Calculated properties

| formula | space group | case | theory | formation energy [eV/atom] | experiment |
|---|---|---|---|---|---|
| Zr₅Ge₂Te₂ | No. 64 | - | r2SCAN+rVV10 | -1.0 | - |
| Ba₈La₄O₁₁N | No. 25 | - | r2SCAN | -2.7 | - |
| CeCo₂Si₂ | No. 139 | - | r2SCAN | -0.7 | - |
| Ag₂CdSnSe₃S | No. 7 | - | r2SCAN+rVV10 | -0.4 | - |
| AgTa₂Te₄ | No. 6 | - | r2SCAN+rVV10 | -0.3 | - |
| La₂Ru₂Sn | No. 15 | - | r2SCAN | -0.5 | - |
| Sn₂Sb₂Se₅ | No. 164 | - | r2SCAN+rVV10 | -0.3 | Sn2Sb2Se5 (phase not stated): formation enthalpy = -338.6 kJ/mol, or -0.3899 eV/atom (298 K, EMF) |
| MnGa₄O₈ | No. 12 | - | r2SCAN | -2.1 | - |
| Y₃GaO₆ | No. 36 | - | HSEsol | -3.4 | - |
| Sr₂ZnAsN | No. 123 | - | r2SCAN+rVV10 | -0.9 | - |
| Sr7Al12ReO24Se2 | R3m | - | r2SCAN | -3.0 | - |
| ZrTi₂Co | No. 63 | - | r2SCAN | -0.2 | - |
| Ba₁₅MnHf₁₆O₄₈ | No. 107 | - | PBEsol | -3.4 | - |
| Ba₃Hg₂O | No. 63 | - | r2SCAN+rVV10 | -1.3 | - |
| SrPt2O4 | I41/a | - | r2SCAN | -1.4 | - |
| Ca₂MnTaO₆ | No. 11 | - | r2SCAN | -3.0 | - |
| Ti₄TaN₄ | No. 87 | - | r2SCAN | -1.7 | - |
| Ni₃₂C | No. 221 | non-spin-polarized | r2SCAN | 0.1 | - |
| orthorhombic gadolinium scandium oxide | - | - | r2SCAN+rVV10 | -3.9 | - |
| NbZn₂Al | No. 123 | - | r2SCAN | -0.3 | - |
| CaSn4Te5 | I4/m | - | r2SCAN+rVV10 | -0.6 | - |
| ordered Mg₀.₉₃₇₅Zn₀.₀₆₂₅SnP₂ | No. 82 | - | r2SCANh | -0.4 | - |
| SrMgGa4 | P-6m2 | - | r2SCAN | -0.4 | - |
| KBaPrWO₆ | No. 216 | - | r2SCAN | -2.9 | - |
| TiCu₃Zn | No. 62 | - | r2SCAN | -0.1 | - |
| Sr₂BiH | No. 129 | - | r2SCAN+rVV10 | -0.8 | - |
| Hf₄C₂N | No. 12 | - | r2SCAN | -1.2 | - |
| Rb2Pb2O3 | I213 | - | r2SCAN+rVV10 | -1.4 | - |
| La₁₆Pd₃₁B₃₂C₁₆Sb | No. 121 | - | r2SCAN | -0.6 | - |
| ZnBeGe₂N₄ | No. 7 | - | r2SCAN+rVV10 | -0.6 | - |
| Ba₈Zn₇Pt(CO₃)₈F₁₆ | No. 174 | non-spin-polarized | r2SCAN | -2.5 | - |
| CuTiTe2 | P21/m | - | r2SCAN | -0.6 | - |